Compound & Space group & Method & Unit-cell edge length a [angstrom] & Cell length c [angstrom] & D_calc [g/cm3] & Mean nearest-neighbor separation [angstrom] & Minimum distance from W to its nearest neighbors [angstrom] & Longest W–X distance (X = first-shell neighbor) [angstrom] \\
\hline
WMo & R3 & DFT (r2SCAN) & 7.139 & 8.741 & 14.45 & 2.597 & 2.523 & 3.099 \\